crystal, functional, remark, result
adsorbed W monomer on N-modified Cu(111) (¼ ML N), r2SCAN+rVV10, the added element's arrangement is assumed, shortest distance to an N atom at the transition state of the lowest-barrier hop 1.72 Å; vertical distance above the clean surface's outermost atom at the saddle of the minimum-barrier hop 0.90 Å; Bader charge at the saddle point for the most favorable hop 0.99 e; unsigned Hirshfeld spin moment of the adatom in the transition state for the easiest hop 1.63 μ_B
a single W adatom on Rh(111) with a quarter monolayer of N, GGA-PBEsol, the added element's arrangement is assumed, shortest distance to an N atom at the transition state of the lowest-barrier hop 1.83 Å; vertical distance above the clean surface's outermost atom at the saddle of the minimum-barrier hop 0.65 Å; Bader charge at the saddle point for the most favorable hop 1.12 e; unsigned Hirshfeld spin moment of the adatom in the transition state for the easiest hop 0.00 μ_B
Mg adatom on θ-TaN(0001) with 1 ML NH at the next N sites, rev-vdW-DF2, an idealized termination, "adatom–N bond length (shortest) at the most stable site 2.05 Å; adatom height at the lowest-energy site, relative to the outermost atom of the clean surface 0.23 Å; Bader charge at the most stable site 1.28 e; abs(m_s) of the adatom from Hirshfeld partitioning, lowest-energy adsorption site 0.32 μ_B"
Ga_1 on clean AlN(10-10), r2SCAN+rVV10, -, shortest distance to an N atom at the transition state of the lowest-barrier hop 2.35 Å; vertical distance above the clean surface's outermost atom at the saddle of the minimum-barrier hop 1.82 Å; Bader charge at the saddle point for the most favorable hop 0.23 e; unsigned Hirshfeld spin moment of the adatom in the transition state for the easiest hop 0.36 μ_B